{"formula": "bixbyite In2O3", "sg": "Ia-3", "case": "N on O's site next to a vacancy of In, charge +1, spin 1/2, on the In site with 6 O at a mean 2.19 Å, about C1 symmetry, nucleus: In with 5 O at 2.09 to 2.24 Å, 3.45 Å from the atom with the most spin", "xc": "DD-PBE0 on HSE06 geometries", "remark": "this charge is never the stable one; the isotropic part lacks core polarization", "Fermi contact hyperfine parameter a of ¹¹⁵In [MHz]": 6.74, "b(¹¹⁵In) (A∥ = a + 2b) [MHz]": 0.93}
{"formula": "zincblende indium phosphide", "case": "P–C complex (PIn–CP), charge 0, spin 1/2, about Cs symmetry, nucleus: In with 4 P at 2.56 to 2.57 Å, 6.57 Å from the atom with the most spin", "xc": "PBEsol on HSE06 geometries", "remark": "the isotropic part lacks core polarization", "Fermi contact hyperfine parameter a of ¹¹⁵In [MHz]": 107, "b(¹¹⁵In) (A∥ = a + 2b) [MHz]": 2.84}
{"formula": "IGZO (InGaZnO4)", "sg": "P2/m", "case": "vacancy–W complex (VGa–WIn), Ga and Zn ordered in rows, charge -1, spin 1/2, on the In site with 6 O at a mean 2.19 Å, about C1 symmetry, nucleus: In with 6 O at 2.13 to 2.31 Å, 3.34 Å from the atom with the most spin", "xc": "DD-PBE0 on HSE06 geometries", "remark": "sensitive to the k-mesh; the isotropic part lacks core polarization", "Fermi contact hyperfine parameter a of ¹¹⁵In [MHz]": 348, "b(¹¹⁵In) (A∥ = a + 2b) [MHz]": 5.20}